DFT results

crystal	symmetry	system	method	remark	electron affinity [eV]	measured
HfSSe	Cm, #8	free-standing 2D crystal, 1 layer	PBE+D3(BJ)	-	5.01	-
zirconium titanate	I-4m2, #119	(100)-oriented surface, 7.8 Å film	DFT-LDA	-	4.38	-
platinum dioxide	P63mc, #186	free-standing 2D crystal, 5 layers	DFT-LDA	doubtful	5.95	-
ZnSn2O3	-	free-standing 2D crystal	HSE06 hybrid DFT	-	2.54	-
WZ gallium arsenide	-	(10-10)-oriented surface, 6.9 Å film	DFT (PBEsol)	-	3.78	GaAs (cubic, F-43m): electron affinity = 4.07 eV
LiCsTeO4	I-4, #82	(100)-oriented surface, 6.0 Å film	DFT (PBE)	-	2.74	-
GaAgNBr	R3m, #160	(11-20)-oriented surface, 10.0 Å film	DFT-LDA	-	5.80	-
Sb2SeTe2	R3m	sheet, 1 layer	PBE+D3(BJ)	doubtful	4.56	-